With transition-state theory on rev-vdW-DF2//r2SCAN+rVV10, we obtain for the reaction Ru(tmm)(CO)3 → Ru(tmm)(CO)2* + CO* (Ru(tmm)(CO)3 = tricarbonyl(trimethylenemethane)ruthenium) at a full inhibitor layer of aniline (bound by aniline → C6H6N* + ½ H2; 5.4 per nm²), less one molecule per cell, on clean (111) surface of copper (1.48 nm² surface unit cell, gas-phase pressure of 10 Pa) (remark: not checked against measurements; a surface atom is drawn up, over an unknown barrier; from a constrained structure, not a true saddle; the final products' energy is unknown; with estimated vibrations) a log₁₀ of the net reaction rate per surface site (s⁻¹) at 150 °C, side reactions ignored of -33.4, a log₁₀ of the net reaction rate per surface site (s⁻¹) at 250 °C, side reactions ignored of -27.1 and a log₁₀ of the net reaction rate per surface site (s⁻¹) at 350 °C, side reactions ignored of -22.8.
With PBEsol, we obtain for AlN (wurtzite), Lu content 16.7% of cation sites ((0001) film, +1% biaxial strain, one Al40Lu8N48 SQS, single-domain) (remark: not checked against measurements) an elastic stiffness constant C11 of 302 GPa, an elastic stiffness constant C12 of 128 GPa, an elastic stiffness constant C13 of 118 GPa, an elastic stiffness constant C33 of 244 GPa and an elastic stiffness constant C44 of 101 GPa.
With ωB97M-V//r2SCAN+rVV10, we obtain for the reaction F* + SiMe3(NMe2) → NMe2* + SiMe3F (SiMe3(NMe2) = (dimethylamino)trimethylsilane) on amorphous HfO2 with 6.7 × 10¹⁴ F atoms/cm² (simulation cell cross-section 1.19 nm²) (remark: not checked against measurements; one patch of a glass that a learned potential made; the slab has a lower form) a reaction energy with the products still adsorbed, referenced to the separated reactants of -0.52 eV, a reaction energy from the separated reactants to the separated products of 0.00 eV and a desorption energy E_des of the gas-phase product of 0.52 eV.
Calculations on Mg on In's site in ZnInGaO4 [R3m] (ordered model, charge -1, no free-carrier scattering, 1e20 defects/cm³, averaged over directions) with PBEsol (partly with r2SCAN force constants) + T-matrix and Boltzmann transport (remark: the same calculation in r2SCAN missed its lab check on dopants that give free carriers; the defect's scattering is probably a little low; the real, disordered material conducts heat much less well) yield a lattice thermal conductivity at 300 K with a boundary scattering length of 20 nm of 5.07 W m⁻¹ K⁻¹, a lattice thermal conductivity at 300 K with a boundary scattering length of 100 nm of 8.92 W m⁻¹ K⁻¹ and a lattice thermal conductivity at 300 K with a boundary scattering length of 1000 nm of 15.2 W m⁻¹ K⁻¹.
Calculations on Ge-doped tetragonal ZrO2 (P42/nmc) with 6.25% of the cation sites substituted (-1% biaxial strain relative to the polar phase's (001) plane, lowest-energy orientation for this phase, one Zr30Ge2O64 SQS cell) with PBEsol (remark: not checked against measurements) yield a short lattice constant of the pseudocubic cell of 4.982 Å, a median of the three pseudocubic lattice parameters of 5.081 Å and a longest pseudocubic lattice parameter of 5.226 Å.
With HSE06-D3(BJ)//r2SCAN+rVV10, we obtain for the reaction RuO4 → RuO3* + O* on Cu2O(100) with bridging OH at an areal density of 5.6/nm², standing in for copper's native oxide (simulation cell cross-section 1.43 nm²) (remark: r2SCAN+rVV10 missed its lab check on barriers; a lower path may exist; a spin crossing wasn't calculated; a structure isn't fully relaxed; an electron probably moves on adsorption; its electronic state is in doubt) an energy barrier with respect to the adsorbed state of 0.82 eV.
With DD-r2SCAN, we obtain for B substituting for Si in quartz (silica) [P3_221] (minimum-energy configuration at every charge state) (remark: not checked against measurements) a lowest principal value of the elastic dipole tensor for q = -1, EF = E_VBM (positive = expansive) of -4.4 eV, a middle eigenvalue of the elastic dipole tensor, charge state -1, EF at the valence band maximum (positive for lattice expansion) of -4.2 eV and a maximum eigenvalue of the elastic dipole tensor Pij for q = -1 and EF = E_VBM (positive = expansive) of -1.1 eV.
Calculations on an O atom (bonded to 1 In and 3 Zn; 3.30 Å from the defect) at an O vacancy holding one H (charge +1; as H on metal; the missing O was bonded to 4 Zn; nearest metals Zn at 2.1 Å, Zn at 2.3 Å, Zn at 2.4 Å, Zn at 2.6 Å and Zn at 3.3 Å) in In-Ga-Zn oxide (amorphous, 1:1:4 metal atomic ratio) with r2SCAN (remark: not checked against measurements; a learned potential made the glass; includes a lasting rearrangement of the glass; without the cell's charged background, about 0.2 eV higher per unit of positive charge; with the core hole its sign may differ) yield an initial-state ΔBE(O 1s) vs. the O mean in the defect-free film of 0.06 eV and an O 1s binding energy shift in the initial-state approximation, relative to the same atom without the defect of 0.20 eV.